Simulation summary

formula & symmetry & system & method & remark & result \\
\hline
Ag4 Hf1 Nb1 Sc2 & Pmm2 & - & DFT (PBEsol) & - & electronic DOS in a window of about ±0.2 eV centered on the Fermi energy 0.977 states/eV per atom \\
Ba1 Cr1 S2 & P4/nmm & - & r2SCAN meta-GGA & doubtful & electronic DOS in a window of about ±0.2 eV centered on the Fermi energy 0.124 states/eV per atom; electron spin polarization in an energy window around E$_{F}$ 97.84 % \\
As2 Cl2 Nb1 Sb1 & P-6m2 & - & PBE+D3(BJ) & - & unit-cell parameter a 3.280 angstrom; c-axis lattice parameter 13.58 angstrom; mass per unit volume 5.714 g/cm3; mean nearest-neighbour (NN) spacing 2.753 angstrom \\
Al3 Co1 Ir1 Pt1 & P4mm & +1.6% strain along [100], no Poisson relaxation & DFT-LDA & - & computed bandgap 0.00 eV \\
Al1 B1 In2 N4 & Cm & - & DFT (PBE) & without LO-TO splitting & highest Γ-point phonon frequency 769 1/cm \\
Li2 Nb1 O6 Ta1 & R-3 & +0.75% uniaxial deformation along [0001] & DFT (PBE) & - & atomic volume 10.9 Å³/atom \\
Ge2 N8 Si1 Sn3 & Pm & - & SevenNet-l3i5 (machine-learned potential) & without LO-TO splitting & highest Γ-point phonon frequency 824 1/cm \\
As1 Bi1 S1 Te2 & R3m & - & PBE+D3(BJ) & - & Hill-averaged shear modulus G$_{H}$ 26.64 GPa; isotropic Young's modulus in the Voigt–Reuss–Hill (VRH) scheme 65.78 GPa; elastic constant C$_{11}$ 94.81 GPa; elastic constant C$_{12}$ 22.09 GPa; elastic constant C$_{13}$ 27.00 GPa; elastic constant C$_{33}$ 47.44 GPa \\
Hg2 Mg2 S3 Se1 & P3m1 & - & DFT (PBEsol) & - & Hill-averaged shear modulus G$_{H}$ 15.55 GPa; isotropic Young's modulus in the Voigt–Reuss–Hill (VRH) scheme 42.66 GPa; elastic constant C$_{11}$ 79.52 GPa; elastic constant C$_{12}$ 48.85 GPa; elastic constant C$_{13}$ 41.05 GPa; elastic constant C$_{33}$ 78.92 GPa \\
As1 Br1 Ni2 & P-4m2 & - & MACE-MPA-0 (machine-learned potential) & - & elastic constant C$_{44}$ 7.62 GPa; VRH Poisson's ratio 0.365; longitudinal sound velocity v$_{l}$ (polycrystalline) 3.302 km/s; S-wave velocity of the polycrystalline material 1.522 km/s; θ$_{D}$ from elastic constants 191.3 K \\
Nb1 O6 Pb2 Sb1 & Amm2 & - & r2SCAN meta-GGA & doubtful: it includes the strain energy of another functional's geometry & heat of formation -1.77 eV per atom \\
Cd1 S6 Zn5 & P3m1 & - & Stillinger-Weber (force field) & - & atomic volume 20.6 Å³/atom \\
barium fluoride (BaF$_{2}$) & Fm-3m & same cell size and shape as SrF$_{2}$ & DFT (PBE) & doubtful & lowest zone-center optical phonon frequency (negative if imaginary) 276.9 1/cm \\
Al2NP & R3m & +0.5% uniaxial strain along [11-20] & PBE+D3 & - & atomic volume 15.1 Å³/atom \\
Pb1 S1 Sn1 Te1 & R3m & - & PET-OMAD-S (machine-learned potential) & - & Hill-averaged shear modulus G$_{H}$ 22.89 GPa; isotropic Young's modulus in the Voigt–Reuss–Hill (VRH) scheme 58.98 GPa; elastic constant C$_{11}$ 75.54 GPa; elastic constant C$_{12}$ 27.03 GPa; elastic constant C$_{13}$ 38.24 GPa; elastic constant C$_{33}$ 60.54 GPa \\
TiMo & C2/m & - & WC & - & electronic DOS in a window of about ±0.2 eV centered on the Fermi energy 1.192 states/eV per atom; mean Fermi velocity ⟨v$_{F}$⟩ 3.419 10⁵ m/s \\
potassium hexabromoselenate (K$_{2}$SeBr$_{6}$) & Fm-3m & +2% uniaxial deformation along [110] & DFT-LDA & - & mass per unit volume 4.083 g/cm3; mean nearest-neighbour (NN) spacing 2.772 angstrom; smallest first-neighbour distance of selenium 2.543 angstrom; maximum first-shell Se–neighbour separation r$_{max}$ 2.549 angstrom; mean lateral strain ε$_{lat}$ -0.626 % \\
Sc4InN5 & R-3m & +1.6% biaxial strain in the (0001) plane, other dimensions held & DFT (PBE) & - & mean nearest-neighbour (NN) spacing 2.292 angstrom; smallest first-neighbour distance of indium 2.352 angstrom; maximum first-shell In–neighbour separation r$_{max}$ 2.352 angstrom \\
carbon (C) & - & nanosheet & DFT (PBE) & without LO-TO splitting & highest Γ-point phonon frequency 1564 1/cm \\
Ge2SSe & P21/m & -0.8% uniaxial strain along [100] & rev-vdW-DF2 & - & atomic volume 22.1 Å³/atom \\
RuNiSi4 & P4/mmm & - & MACE-MPA-0 (machine-learned potential) & doubtful: it relaxed to a cell whose proportions differ from the given one's by over 8% & incompressibility 168 GPa \\
aluminum monoselenide (AlSe) & - & nanosheet & LAK & - & valence band maximum below the vacuum level 5.33 eV \\
TiCoNiSi6 & P3m1 & at 2.5 GPa & DFT (PBE) & - & volumetric strain -1.672 % \\
As1 Cu1 F1 Ga1 & I2$_{1}$2$_{1}$2$_{1}$ & - & DFT (PBE) & - & mass per unit volume 4.381 g/cm3; mean nearest-neighbour (NN) spacing 2.156 angstrom; unit-cell parameter a 5.275 angstrom; b 6.724 angstrom; c-axis lattice parameter 9.712 angstrom \\
Co6 Ni1 Pt1 & P-6m2 & - & SevenNet-l3i5 (machine-learned potential) & - & lowest zone-center optical phonon frequency (negative if imaginary) 44.96 1/cm \\
Ni4 Pt1 Zn5 & C2/m & - & DFT (PBEsol) & - & smallest first-neighbour distance of nickel 2.450 angstrom; maximum first-shell Ni–neighbour separation r$_{max}$ 2.735 angstrom \\
T-lanthanum cuprate & I4/mmm & +1.2% (110) biaxial strain & DFT (PBEsol) & - & electronic DOS in a window of about ±0.2 eV centered on the Fermi energy 0.152 states/eV per atom; total energy per atom referenced to zero strain 2.581 meV/atom; average in-plane stress (tensile positive) 2.779 GPa \\
Al2 Fe1 O6 Ru1 & C2/m & - & SCAN & - & electronic DOS in a window of about ±0.2 eV centered on the Fermi energy 0.351 states/eV per atom; electron spin polarization in an energy window around E$_{F}$ -62.67 %; largest local magnetic moment (spin contribution) 3.773 Bohr magnetons \\
Cl1 O2 W1 & P4/mmm & +0.8% (001) biaxial strain & PET-OMat-S (machine-learned potential) & - & total energy per atom referenced to zero strain 3.433 meV/atom; average in-plane stress (tensile positive) 3.591 GPa \\
Bi1 Fe4 Na1 O8 & R3m & - & SevenNet-0 (machine-learned potential) & not the ground state & Hill-averaged shear modulus G$_{H}$ 26.91 GPa; isotropic Young's modulus in the Voigt–Reuss–Hill (VRH) scheme 73.49 GPa; elastic constant C$_{11}$ 169.3 GPa; elastic constant C$_{12}$ 86.73 GPa; elastic constant C$_{13}$ 65.26 GPa; elastic constant C$_{33}$ 96.03 GPa \\
In2 O8 P1 V1 & Amm2 & - & r2SCAN meta-GGA & - & computed smallest valence-to-conduction band gap at the same k-point 3.685 eV \\
GaAl3As3Bi & R3m & - & GFN1-xTB (tight binding) & without LO-TO splitting & highest Γ-point phonon frequency 322 1/cm \\